DFT results

Calculations on SnCaSe$_2$ (space group P4/mmm, #123) with DFT (LDA) (remark: doubtful) yield an energy of mixing from SnSe and CaSe in the Fm-3m structure of -2.875 meV/atom.